## F on As's site in free-standing monolayer arsenene (buckled honeycomb)
r²SCAN+rVV10 results
favoured charge state q for EF in the middle of the gap: 0.00 e

## interstitial W inside the layer in free-standing monolayer 2H-MoS2
rev-vdW-DF2 results
favoured charge state q for EF in the middle of the gap: 0.00 e

## an adatom of Cs on free-standing monolayer h-BN
dielectric-dependent range-separated hybrid r²SCAN results
remark: a further charge may be stable
favoured charge state q for EF in the middle of the gap: 1 e
largest stable q (signed): 1 e
most negative thermodynamically stable charge: 0.00 e

## Ti substituting for W in free-standing monolayer 2H-WTe2
dielectric-dependent range-separated hybrid r²SCAN results
favoured charge state q for EF in the middle of the gap: -1 e
largest stable q (signed): 1 e
most negative thermodynamically stable charge: -2 e

## free-standing 2H-WS2 monolayer containing Se_S next to V_S in the opposite S sublayer
dielectric-dependent range-separated hybrid r²SCAN results
favoured charge state q for EF in the middle of the gap: 0.00 e
largest stable q (signed): 0.00 e
most negative thermodynamically stable charge: -1 e

## free-standing WSi2N4 monolayer with In at the Si site
HSE06 hybrid DFT results
favoured charge state q for EF in the middle of the gap: -1 e
largest stable q (signed): 0.00 e
most negative thermodynamically stable charge: -1 e